Computed values

We ran r2SCAN+rVV10 on the band of the Si-H stretch of SiH2 bonded to N and O (2 modes per cell) at the reacting site after the step O-SiMe3* + SiH2(NEt2)2 → O-SiH2(NEt2)* + SiMe3(NEt2) (earlier: SiMe3(NMe2) binds at O-H and loses NMe2 as HNMe2) on α-cristobalite SiO2(101) with 4.9 single silanols per nm² (1.6 nm² cell) (remark: such values missed their lab check in r2SCAN+rVV10; the product may have lower forms) and found that its harmonic wavenumber of the band's lowest mode is 2214 cm-1, its harmonic wavenumber of the band's highest mode is 2233 cm-1, its harmonic wavenumber (as seen by a field normal to the surface) is 2214 cm-1 and its harmonic wavenumber (as seen by a field parallel to the surface) is 2223 cm-1.